{"compound": "Σ11 (332)[1-10] symmetric tilt grain boundary in bcc Mo", "system": "normal tensile loading at 0 K, zero lateral strain, bicrystal of 38 sites, 4.5 Å minimum width, 13 Å GB spacing, cutoff 450 eV", "method": "RPBE", "remark": "not checked against measurements; usually a few % past an instability", "maximum normal stress in a first-principles tensile test [GPa]": 24.8}